Simulation summary

We ran B3LYP-D4/C-PCM with no outer waters on [Ti(OH)(H2O)5]³⁺ in aqueous solution (octahedral, S = 0) and found that its Ti–O(hydroxide) bond distance is 1.706 Å, its length of the shortest Ti–OH₂ bond is 2.013 Å and its longest Ti–O(aqua) distance is 2.079 Å.
We ran rev-vdW-DF2 on cyclo[CH2CH2CH2CH2CH] adsorbed on Si-terminated NiSi2(111) and found that its minimum adsorbate–surface C–Si distance is 1.91 Å and its d_max(C-C) within the adsorbate is 1.56 Å.